Computed values

Q: What does r2SCAN+D3(BJ) give for simple cubic P (at 10 GPa)?
A: The lattice constant a is 2.363 Å, the density is 3.896 g/cm³, the mean distance to the nearest neighbour is 2.363 Å, the shortest distance from P to its first shell of neighbours is 2.363 Å, the longest distance from P to its first shell of neighbours is 2.363 Å and the change in volume is -6.445 %.
In experiments on P (white (cubic), I-43m) at ambient pressure, the density is 1.83 g/cm³.

Task: estimate the SevenNet-0 (machine-learned potential) result for NbNi8 (I4/mmm).
Answer: energy of formation -0.14 eV/atom

Task: estimate the DFT (PBEsol) result for Mn4Co5 (I4/mmm).
Answer: energy of formation 0.12 eV/atom

Q: What does r2SCAN meta-GGA give for CdTiO3 (Pnma)?
A: The hole mass (harmonic mean over directions) is 5.064 m_e and the median energy of the optical transitions is 5.522 eV.

Q: What does r2SCAN meta-GGA give for monoclinic Hf3 O18 Y4 Zr3 (Cm) (at 5 GPa)?
A: The lattice constant a is 16.60 Å, the lattice constant b is 5.791 Å, the lattice constant c is 9.887 Å, the density is 6.297 g/cm³, the mean distance to the nearest neighbour is 2.073 Å and the shortest distance from O to its first shell of neighbours is 1.981 Å.

Task: estimate the r2SCAN meta-GGA result for orthorhombic Ir1 Mo1 O5 (Amm2) (at 2 GPa).
Answer: volume 12.9 Å³/atom

Task: estimate the TASK result for rhombohedral Ge2 Pd2 Si1 (R3m).
Answer: density of states within about 0.2 eV of the Fermi level 0.281 states/eV per atom

Q: What does HSE06+BSE give for CsKTeF6 (P312)?
A: The binding energy of the lowest direct exciton is 2.188 eV, the energy of the lowest bright exciton is 3.225 eV, the onset of strong absorption (10 per μm) is 3.161 eV, the reflectance at 589 nm is 5.449 % and the refractive index at 589 nm is 1.609.

Task: estimate the DFT-LDA result for BiAsTe3 (R3m) (remark: doubtful: the gap is so narrow that the bands may be crossed or inverted).
Answer: calculated band gap 0.06 eV

Task: estimate the WC result for SnPbMg2Se2Te2 (P3m1) (-3% biaxial strain in the (0001) plane, other dimensions held).
Answer: hole mass (harmonic mean over directions) 0.562 m_e, energy relative to the unstrained cell 15.22 meV/atom and mean in-plane stress, positive in tension -2.764 GPa

Q: What does DFT (PBEsol) give for monoclinic As1 Lu1 O6 Sr2 (C2/m)?
A: The calculated smallest direct gap is 3.587 eV.

Task: estimate the HSE06+D3 result for hexagonal ordered In₀.₂₅Al₀.₇₅S (P6₃mc).
Answer: calculated band gap 2.23 eV